amorphous HfO2 film surface with an areal OH density of 6.7/nm², inhibitor layer of pyrrole (bound by pyrrole + OH* → C4H4N* + H2O), 1.19 nm² surface unit cell
functional: ωB97M-V//r²SCAN+rVV10
remark: r2SCAN+rVV10 missed its lab check on layers' densities and losses; one patch of a glass that a learned potential made
stepwise reaction energy per added molecule for a coverage increase from 0 to 0.8 molecules/nm²: 0.13 eV
stepwise reaction energy per added molecule for a coverage increase from 0.8 to 1.7 molecules/nm²: 0.47 eV
stepwise reaction energy per added molecule for a coverage increase from 1.7 to 2.5 molecules/nm²: 0.48 eV

silanol-terminated alpha-quartz SiO2(0001) (9.7 OH nm⁻², all geminal), ordered monolayer of the silanetriol C4H12O3Si (O-H* + R-Si(OH)3 → O-Si(OH)2R* + H2O, R = butyl)
functional: rev-vdW-DF2
remark: not checked against measurements; the silanes aren't cross-linked; a small difference, which magnifies errors; at one density or more, includes a rearrangement of the surface
differential reaction energy per molecule from 3.25 to 4.87 molecules/nm² (negative = favorable): -0.8 eV

bare Ta(110) surface, ordered monolayer of the phosphonic acid C6H7O3P (R-PO(OH)2 → RPO3H* + ½ H2, R = phenyl)
functional: r²SCAN+rVV10 on rev-vdW-DF2 geometries
remark: not checked against measurements; a small difference, which magnifies errors
differential reaction energy per molecule from 3.72 to 4.35 molecules/nm² (negative = favorable): -3.1 eV

bare Cu(111) surface, ordered monolayer of the amine C10H6F17N (R-NH2 → RNH2*, R = 1H,1H,2H,2H-perfluorodecyl)
functional: BEEF-vdW on rev-vdW-DF2 geometries
remark: not checked against measurements; a small difference, which magnifies errors
differential reaction energy per molecule from 2.60 to 3.04 molecules/nm² (negative = favorable): -1.3 eV
differential reaction energy per molecule from 3.04 to 3.64 molecules/nm² (negative = favorable): -0.8 eV

bare (101)-oriented anatase TiO2 substrate, ordered monolayer of the sulfonic acid C4H10O3S (R-SO3H → RSO3* + H*, R = butyl, H* on a surface anion)
functional: rev-vdW-DF2
remark: not checked against measurements; a small difference, which magnifies errors
differential reaction energy per molecule from 2.58 to 3.45 molecules/nm² (negative = favorable): -2.0 eV
differential reaction energy per molecule from 3.45 to 5.17 molecules/nm² (negative = favorable): -1.0 eV

bare Pt(111), ordered monolayer of the thiol C18H38S (R-SH → RS* + ½ H2, R = octadecyl)
functional: rev-vdW-DF2
remark: not checked against measurements; a small difference, which magnifies errors
differential reaction energy per molecule from 3.75 to 4.28 molecules/nm² (negative = favorable): -2.3 eV
differential reaction energy per molecule from 4.28 to 5.00 molecules/nm² (negative = favorable): -1.6 eV

clean W(110) surface, inhibitor layer of (diethylamino)trimethylsilane (bound by SiMe3(NEt2) → SiC7H18N* + ½ H2), 1.48 nm² surface unit cell
functional: r²SCAN+rVV10
remark: this method missed its lab check on layers' densities and losses
stepwise reaction energy per added molecule for a coverage increase from 0 to 0.7 molecules/nm²: -1.52 eV
stepwise reaction energy per added molecule for a coverage increase from 0.7 to 1.3 molecules/nm²: -1.29 eV
stepwise reaction energy per added molecule for a coverage increase from 1.3 to 2 molecules/nm²: -1.22 eV

bare Mo(110), inhibitor layer of N,N-dimethylaniline (bound by PhNMe2 → C8H10N* + ½ H2), 1.54 nm² cell
functional: RPBE//r²SCAN+rVV10
remark: r2SCAN+rVV10 missed its lab check on layers' densities and losses; its electronic state is in doubt
stepwise reaction energy per added molecule for a coverage increase from 2 to 2.6 molecules/nm²: 2.63 eV

amorphous Al2O3 with 7.2 OH per nm², inhibitor layer of butanoic acid (bound by nPrCOOH + OH* → C4H7O2* + H2O), 1.11 nm² cell
functional: ωB97M-V//r²SCAN+rVV10
remark: r2SCAN+rVV10 missed its lab check on layers' densities and losses; one patch of a glass that a learned potential made; the slab has a lower form
stepwise reaction energy per added molecule for a coverage increase from 0 to 0.9 molecules/nm²: -0.96 eV
stepwise reaction energy per added molecule for a coverage increase from 0.9 to 1.8 molecules/nm²: -0.84 eV
stepwise reaction energy per added molecule for a coverage increase from 1.8 to 2.7 molecules/nm²: -0.68 eV
stepwise reaction energy per added molecule for a coverage increase from 2.7 to 3.6 molecules/nm²: -0.45 eV
stepwise reaction energy per added molecule for a coverage increase from 3.6 to 4.5 molecules/nm²: -0.29 eV
stepwise reaction energy per added molecule for a coverage increase from 4.5 to 5.4 molecules/nm²: 0.40 eV

bare Ru(0001) surface, ordered monolayer of the phosphonic acid C11H25O3P (R-PO(OH)2 → RPO3H* + ½ H2, R = undecyl)
functional: r²SCAN+rVV10 on rev-vdW-DF2 geometries
remark: not checked against measurements; a small difference, which magnifies errors
differential reaction energy per molecule from 3.17 to 3.97 molecules/nm² (negative = favorable): -3.5 eV
differential reaction energy per molecule from 3.97 to 4.54 molecules/nm² (negative = favorable): -4.0 eV

β-Si3N4(0001) terminated with 6.0 OH nm⁻² and 6.0 NH nm⁻², ordered monolayer of the silanetriol C12H12O3Si (O-H* + R-Si(OH)3 → O-Si(OH)2R* + H2O, R = biphenyl-4-yl)
functional: optB88-vdW on rev-vdW-DF2 geometries
remark: not checked against measurements; the silanes aren't cross-linked; a small difference, which magnifies errors
differential reaction energy per molecule from 2.00 to 4.00 molecules/nm² (negative = favorable): -1.0 eV

TiN (100), bare, inhibitor layer of ethanethiol (bound by EtSH → C2H5S* + ½ H2), 1.78 nm² surface unit cell
functional: RPBE//r²SCAN+rVV10
remark: r2SCAN+rVV10 missed its lab check on layers' densities and losses; its electronic state is in doubt
stepwise reaction energy per added molecule for a coverage increase from 3.4 to 3.9 molecules/nm²: 0.02 eV
stepwise reaction energy per added molecule for a coverage increase from 3.9 to 4.5 molecules/nm²: -0.18 eV
stepwise reaction energy per added molecule for a coverage increase from 5 to 5.6 molecules/nm²: 0.61 eV

bare m-ZrO2(-111) surface, ordered monolayer of the sulfonic acid C8H18O3S (R-SO3H → RSO3* + H*, R = octyl, H* on a surface anion)
functional: optB88-vdW on rev-vdW-DF2 geometries
remark: not checked against measurements; a small difference, which magnifies errors
differential reaction energy per molecule from 2.25 to 4.51 molecules/nm² (negative = favorable): -2.4 eV

amorphous Ta2O5 film surface with an areal OH density of 4.7/nm², inhibitor layer of butylphosphonic acid (bound by BuPO3H2 + OH* → PC4H10O3* + H2O), 1.27 nm² surface unit cell
functional: ωB97M-V//r²SCAN+rVV10
remark: r2SCAN+rVV10 missed its lab check on layers' densities and losses; one patch of a glass that a learned potential made; sensitive to the site; the slab has a lower form
stepwise reaction energy per added molecule for a coverage increase from 0 to 0.8 molecules/nm²: -1.68 eV
stepwise reaction energy per added molecule for a coverage increase from 0.8 to 1.6 molecules/nm²: -1.31 eV
stepwise reaction energy per added molecule for a coverage increase from 1.6 to 2.4 molecules/nm²: -1.41 eV
stepwise reaction energy per added molecule for a coverage increase from 2.4 to 3.1 molecules/nm²: -1.04 eV
stepwise reaction energy per added molecule for a coverage increase from 3.1 to 3.9 molecules/nm²: -1.44 eV
stepwise reaction energy per added molecule for a coverage increase from 3.9 to 4.7 molecules/nm²: -0.84 eV

OH-terminated a-WO3 (4.1 OH/nm²) as a model for tungsten native oxide, inhibitor layer of (dimethylamino)trimethylsilane (bound by SiMe3(NMe2) + H* → SiC3H9* + C2H7N), 1.46 nm² surface unit cell
functional: r²SCAN+rVV10
remark: this method missed its lab check on layers' densities and losses; one patch of a glass that a learned potential made; sensitive to the site
stepwise reaction energy per added molecule for a coverage increase from 0 to 0.7 molecules/nm²: -1.21 eV
stepwise reaction energy per added molecule for a coverage increase from 0.7 to 1.4 molecules/nm²: -1.11 eV
stepwise reaction energy per added molecule for a coverage increase from 1.4 to 2 molecules/nm²: -1.03 eV
stepwise reaction energy per added molecule for a coverage increase from 2 to 2.7 molecules/nm²: -0.50 eV
stepwise reaction energy per added molecule for a coverage increase from 2.7 to 3.4 molecules/nm²: 0.77 eV

H-passivated Si(111) surface with one H per top-layer Si, ordered monolayer of the alkene C14H12 (Si-H* + R-CH=CH2 → Si-CH2CH2R*, R = biphenyl-4-yl)
functional: BEEF-vdW on rev-vdW-DF2 geometries
remark: not checked against measurements; a small difference, which magnifies errors
differential reaction energy per molecule from 3.13 to 3.91 molecules/nm² (negative = favorable): -2.2 eV
differential reaction energy per molecule from 3.91 to 5.21 molecules/nm² (negative = favorable): 1.5 eV